Calculated properties

r2SCAN ΔSCF run on am-Ga2O3, Ga atom (with a share of the trapped electrons; neighbours O at 1.88, 2.01, 2.04 and 2.34 Å; nearest metal Ga at 2.64 Å; 1.67 Å from the defect) at an O vacancy (charge 0; the missing O was bonded to 3 Ga; nearest metals Ga at 1.7 Å, Ga at 1.7 Å, Ga at 2.1 Å, Ga at 3.1 Å and Ga at 3.2 Å) (remark: not checked against measurements; a learned potential made the glass) finished: ΔE_B(Ga 2p) with respect to the pristine-film Ga average = -0.79 eV